Computed values

Within HSE06, H on O's site in rhombohedral BaTiO3 in R3m (remark: this charge state isn't settled) is found to have a d_min(H–Ti), q = +1 of 2.12 angstrom, a H dopant offset from the lattice site at q = +1 of 0.02 angstrom, a d_min(H–Ti), q = 0 of 2.05 angstrom and a H dopant offset from the lattice site at q = 0 of 0.05 angstrom. Within HSE06, Al₀.₈₃Sc₀.₁₇N (wurtzite), Lu content 12.5% of cation sites (stress-free, one quasi-random Al34Sc8Lu6N48 cell) is found to have a κ_⊥ (static, perpendicular to c, fixed strain) of 9.05 and a static relative permittivity ε_r along c at constant strain of 12.26. Within binary-encounter-Bethe (BEB) theory on Hartree-Fock orbitals with an ωB97M-V threshold, gaseous CuCl(NMe3) (name: chloro(trimethylamine)copper) (remark: not checked against measurements; its ionization threshold is unsure; Hartree-Fock's electronic state may differ from DFT's) is found to have a Maxwellian-averaged ionization rate coefficient at an electron temperature of 2 eV of 5.9e-16 m³/s, a Maxwellian-averaged ionization rate coefficient at an electron temperature of 3 eV of 3.8e-15 m³/s, a Maxwellian-averaged ionization rate coefficient at an electron temperature of 5 eV of 2.2e-14 m³/s and a Maxwellian-averaged ionization rate coefficient at an electron temperature of 10 eV of 1.1e-13 m³/s. Within r2SCAN, Zr solute at a Σ17 [001](410) symmetric tilt GB in fcc Cu (substituting for Cu 1.5 Å from the boundary plane, one solute atom per 0.79 nm²) (remark: this method missed its lab check) is found to have an energy of the segregated solute minus that of the solute on a substitutional site in bulk Cu of -0.40 eV. gas-phase SbO₂(OH) fragmenting into SbO(OH) and atomic oxygen was studied in CCSD(T)//ωB97X-D3(BJ) (remark: not checked against measurements), where its bond dissociation energy at 0 K equals 2.32 eV. Within RPBE + defect scattering theory, an oxygen interstitial defect (Oᵢ) in Al₄Ca in No. 139 (remark: not checked against measurements) is found to have a Δρ_0,avg/c in the dilute limit of 29.8 μΩ cm per at.%. Within r2SCAN + a Boltzmann size-effect model, Fe2P-type palladium silicide ((0001) top surface, current along [11-20], single crystal with fully diffuse surfaces) (remark: not checked against measurements; its bulk resistivity comes from a calculation that missed its lab check; the phonons aren't converged) is found to have a resistivity of a 5 nm wide square wire at 295 K of 71.3 micro-ohm cm, a resistivity of a 10 nm wide square wire at 295 K of 47.6 micro-ohm cm and a resistivity of a 20 nm wide square wire at 295 K of 35.6 micro-ohm cm. Within r2SCAN with semicore states, the 18 Ga atoms in a-InGaO (In:Ga = 3:1) (defect-free, quenched sample 4) (remark: such values missed their lab check; a learned potential made the glass) is found to have a mean abs(C_Q) of Ga-71 over all sites of 16.4 MHz, a mean gallium-71 quadrupolar coupling magnitude C_Q for the 10 atoms with 4 oxygen nearest neighbours of 16.4 MHz and a mean gallium-71 quadrupolar coupling magnitude C_Q for the 7 atoms with 5 oxygen nearest neighbours of 17.5 MHz. TiF4 adsorbed on bare RuAl(110) (coverage 1.00 per nm², intact) was studied in vdW-DF2 (remark: the same calculation in r2SCAN+rVV10 missed its lab check), where its ΔE_ads (negative means binding) equals -1.08 eV. Within binary-encounter-Bethe (BEB) theory on Hartree-Fock orbitals with an ωB97M-V threshold, gaseous In(OAc) (name: (acetato)indium) (remark: not checked against measurements) is found to have a peak total electron-impact ionisation cross-section of 10.8 Å² and an incident electron energy at maximum ionization cross section of 86 eV. Within harmonic transition-state theory on rev-vdW-DF2, the elementary step Ta(CH₃)₃Cl₂* + SiI₃* → Ta(CH₃)₃Cl* + SiClI₃* on Si-terminated TaSi₂(10-12) (remark: this method missed its lab check on barriers) is found to have a 200 °C forward rate constant per site at unit coverages, log10(k/s⁻¹) of -7.9, a 300 °C forward rate constant per site at unit coverages, log10(k/s⁻¹) of -4.2, a 400 °C forward rate constant per site at unit coverages, log10(k/s⁻¹) of -1.6 and a 300 °C reverse rate constant per site at unit coverages, log10(k/s⁻¹) of 4.6. Within LAK on r2SCAN geometries, a Ga atom (bonded to 5 O at 1.85 to 2.15 Å) in a-InGaZnO₄ at a low density of 4.75 g/cm³ (defect-free, quenched sample 8) (remark: such values missed their lab check; a learned potential made the glass) is found to have a ⁷¹Ga quadrupole coupling constant (C_Q) of -24.3 MHz. Within DD-r2SCAN, Ti on Ga's site in wurtzite GaN in P63mc (net spin 0 μB at charge +1 and 1 μB at charge 0) is found to have a (+/0) CTL above the VBM of 3.14 eV and a (+/0) CTL below the CBM of 0.55 eV. the gas-phase reaction AsH2(iPr) → AsH + C3H8 was studied in transition-state theory on PBE0-D3(BJ)//ωB97M-V (remark: not checked against measurements; the products need a change of spin), where its log10(k∞/s⁻¹) at 200 °C equals -8.8, its log10(k∞/s⁻¹) at 300 °C equals -4.9 and its log10(k∞/s⁻¹) at 400 °C equals -2.2. A C atom (in C2H5Zn; bonded to 2 H, C and Zn) of reacted ZnEt2 (split into C2H5Zn (on Ge) and C2H5 (on Ge)) on bare Ge(100) in the p(2×2) buckled-dimer reconstruction (coverage 0.78 per nm²) was studied in r2SCAN+rVV10 (remark: other products may be lower), where its shortest C–H bond length equals 1.09 angstrom, its d_max(C–H) equals 1.10 angstrom, its r(C-C) equals 1.53 angstrom, its length of the C–Zn bond equals 1.94 angstrom and its z coordinate relative to the highest non-hydrogen atom of the slab without adsorbate equals 2.9 angstrom. Within PBEsol ΔSCF on r2SCAN+rVV10 geometries, an F atom (bonded to Hf) of intact adsorbed HfF4 on hydroxylated α-Al2O3(0001), with 15.3 bridging OH per nm² (coverage 0.73 per nm²) (remark: not checked against measurements) is found to have a F 1s core-electron binding energy shift (ΔCEBE) relative to F bound to Hf in an isolated HfF₄ molecule of -5.04 eV. the gas-phase reaction BH2(OEt) → BH + EtOH was studied in ωB97M(2)//PBE0-D3(BJ) (remark: not checked against measurements; the saddle lies below the separated products), where its Δ‡H at 298 K (one step) equals 462.2 kJ mol⁻¹. Within optB88-vdW//rev-vdW-DF2, SiH₂I(ads) → SiH₂(ads) + I(ads) on Si-terminated C54-phase TiSi₂(111) (remark: the same calculation in rev-vdW-DF2 missed its lab check) is found to have an activation energy (E_a) relative to the adsorbed reactant state of 0.07 eV. an adsorbate layer of NO on Mo₅Si₃(110) with Si termination (1.01 nm² cell) was studied in harmonic free energies on RPBE//rev-vdW-DF2 (remark: not checked against measurements; rough, and ignores reactions), where its equilibrium adlayer density at 200 °C in 10 Pa NO equals 4.0 per nm², its equilibrium adlayer density at 300 °C in 10 Pa NO equals 4.0 per nm² and its equilibrium adlayer density at 400 °C in 10 Pa NO equals 4.0 per nm². Within r2SCAN+rVV10//rev-vdW-DF2, the reaction Ru(CH2CHCHCH2)(PhEt)* → Ru(CH2CHCHCH2)* + PhEt* on Ru(0001) precovered with 3.8 NH per nm² (1.59 nm² cell, PhEt: ethylbenzene) (remark: the same calculation in rev-vdW-DF2 missed its lab check on clean surfaces' barriers; the top lies below the separated reactants or products) is found to have an activation energy (E_a) relative to the adsorbed reactant state of -0.01 eV and a transition-state energy referenced to the vapour-phase reactant of -2.51 eV. In experiments on Al (Fm-3m), a = 4.049 Å (fcc). Within r2SCAN, aluminum in No. 225 is found to have an a-axis length of 3.986 angstrom. Sn_In with added H near the a-HfO₂/a-In₂O₃ interface (6.6 Å into the amorphous In2O3 from interface 1) was studied in HISS (remark: one site in one model; shallow levels aren't counted), where its stable charge q between the valence and conduction band edges of a-In₂O₃ equals 2 e. the gas-phase reaction In(NMe2)2 → In(NMe2) + NMe2 was studied in a collision-limit estimate on ωB97M(2)//PBE0-D3(BJ) (remark: not checked against measurements; at the collision or kT/h limit), where its upper-bound log10 k(p→∞) at 400 °C, with k in s⁻¹ equals 13.1. GeH(GeH₃)(SiH₃)-GeH₃(aq) (before any attack on the bond shown by the dash) was studied in ωB97M-V/SMD//B3LYP-D4, where its Ge(central)–Ge(leaving) Wiberg index equals 0.99, its IAO-derived charge of the germanium center equals -0.03 e, its leaving Ge atom charge (IAO) equals 0.28 e, its orbital energy of the HOMO equals -9.323 eV and its lowest unoccupied molecular orbital (LUMO) energy (state may be diffuse) equals 1.135 eV. An O atom (bonded to 4 Zn; 3.72 Å from the defect) at interstitial H (charge -1; as a hydroxyl; nearest metals Zn at 2.4 Å, Zn at 2.4 Å, In at 2.6 Å, Zn at 2.7 Å and Zn at 2.7 Å) in amorphous indium gallium zinc oxide with an atomic ratio of In:Ga:Zn = 1:3:6 was studied in r2SCAN (remark: such values missed their lab check; a learned potential made the glass; metals trap two of the electrons, and in HSE06 such forms are almost never as stable as charge +1), where its nuclear quadrupole coupling constant C_Q of ¹⁷O equals 2.79 MHz and its electric field gradient asymmetry parameter equals 0.09. Within detailed balance with unit sticking on rev-vdW-DF2, the CH₃C(CH₂)CH₃ adsorbate on the Al/Ni-terminated NiAl(110) facet (remark: this method missed its lab check on binding energies) is found to have a log10 of the rate constant for desorption in s⁻¹ at 200 °C of 11.0, a log10 of the rate constant for desorption in s⁻¹ at 300 °C of 11.7 and a log10 of the rate constant for desorption in s⁻¹ at 400 °C of 12.2. Within r2SCAN+rVV10, Sb single atom + V_Se(top) + V_Se(bottom), same column, in free-standing 1H-MoSe₂ monolayer (where it lands) is found to have a Bader charge of Sb of 0.06 e, an atomic moment of antimony by Hirshfeld analysis of 0.21 μB, a net magnetic moment (spin) of 1 μB and a nearest-neighbor Sb–Mo distance of 2.75 angstrom. Within detailed balance with unit sticking on optB88-vdW//rev-vdW-DF2, SiH3N(C(CH3)(NCH3))(CH3) adsorbed on Si-terminated IrSi(011) (axes b < a < c) (remark: the same calculation in rev-vdW-DF2 missed its lab check on binding energies; some starts fell apart, so it may be short-lived) is found to have a log10 of the rate constant for desorption in s⁻¹ at 200 °C of 0.3, a log10 of the rate constant for desorption in s⁻¹ at 300 °C of 3.5 and a log10 of the rate constant for desorption in s⁻¹ at 400 °C of 5.7. Within HSE06+rVV10 on r2SCAN+rVV10 geometries, one Ga atom on free-standing graphene with a divacancy whose 4 rim atoms are replaced by N and O in turn (remark: the same calculation in r2SCAN+rVV10 missed its lab check) is found to have a binding strength at the deepest site, measured from the isolated atom (positive if bound) of 2.65 eV, a saddle-point energy for passing through, measured from the free-atom limit of -0.97 eV, a relative energy of the deepest site (zero: adatom on pristine sheet) of -1.65 eV and an energy relative to an adatom on the pristine sheet at the transition state for passing through of 0.03 eV. Within r2SCAN+rVV10, a surface Mo atom (bonded to O and 10 Mo, and to O of the adsorbate; 1.1 Å below the adsorbate-free surface's top heavy atom) beside reacted CF3COOH (split into C2F3O2 (on Mo) and H (on Mo)) on Mo(110) with half a monolayer of O adsorbed at three-fold hollows in a (2×1) pattern (coverage 0.89 per nm²) (remark: other products may be lower) is found to have a length of the Mo–O bond of 2.06 angstrom, a smallest bonded Mo–Mo distance of 2.64 angstrom, a longest Mo–Mo bond length of 3.16 angstrom and a surface–adsorbate Mo–O bond length of 2.14 angstrom. Within rev-vdW-DF2, HCl adsorbed on Al-terminated Al3Ta(110) is found to have a Cl–H bond length in the adsorbate of 1.32 angstrom. Si–C bond hydrolysis of the low-k SiCOH model cluster Si(OSiH₃)₂(OH)-CH₃ in liquid water (3 further explicit waters, in pure water, associative path) was studied in r2SCAN-D4/SMD//B3LYP-D4 (remark: this method missed its lab check), where its Gibbs free energy of the reactant complex relative to the separated reactants at 25 °C equals 11.7 kJ mol⁻¹, its free energy of TS1 with respect to the isolated reactants at 25 °C (Si–O formation with 2 H transfers) equals 95.7 kJ mol⁻¹, its ΔG of the adduct intermediate with respect to the separate reactants at 25 °C equals 96.5 kJ mol⁻¹, its ΔG of TS2 vs. separated reactants (Si–C cleavage + H transfer, 25 °C) equals 183.9 kJ mol⁻¹ and its Gibbs free energy of the product complex relative to the separated reactants at 25 °C equals -76.0 kJ mol⁻¹.